Computed values

formula, case, method, remark, result
1:1 complex formation in water (B(OH)3 + C3H4O4 ⇄ B(C3H3O4)(OH)2(H2O)), "ligand, in any protonation state: malonate", LC-ωPBE-D3(BJ)/SMD//B3LYP-D4 with no outer waters, "not checked against measurements, and ωB97M-V/SMD's mean absolute error on binding constants is 8.1 log units", log10 of the equilibrium constant at 25 °C -8.6
4H-SiC(0001) surface whose top silicon atoms each carry one chemisorbed OH, "Cl atom (in Cl3Hf; bonded to Hf; one of 3 alike) of the adsorbed product of the step O-H* + HfCl4 → O-HfCl3* + HCl, coverage 1.02 per nm²", r2SCAN on r2SCAN+rVV10 geometries, an idealized termination; the product may have lower forms, "Bader charge of Cl (ground state) -0.60 e; Bader charge of Cl (with the core hole, counting its charge) 0.11 e; adsorbate's gain of Bader electrons with the core hole (which overstates the charge transfer) 0.17; range of the initial-state Cl 2p3/2 shifts over the like atoms (highest less lowest) 0.32 eV"